Simulation summary

the gas-phase dissociative ionization e⁻ + TeHCl → TeCl + H⁺ + 2 e⁻ by CCSD(T)//ωB97X-D3(BJ) (remark: not checked against measurements) → thermochemical threshold at 0 K 16.18 eV
electron-impact dissociative attachment of SiHBrI gas forming SiHBr and I⁻ by ωB97M-V//ωB97X-D3(BJ) (remark: not checked against measurements) → thermochemical threshold at 0 K -1.22 eV
O⁻ formation from gaseous MoOBr3 by electron-induced ion-pair dissociation, leaving MoBr3⁺ by r2SCAN-D4//ωB97X-D3(BJ) (remark: not checked against measurements) → thermochemical threshold at 0 K 13.29 eV
gas-phase dissociative electron attachment e⁻ + GeH2(PMe3) → GeH(PMe3) + H⁻ by B2GP-PLYP-D3(BJ)//ωB97X-D3(BJ) (remark: not checked against measurements) → thermochemical threshold at 0 K 2.37 eV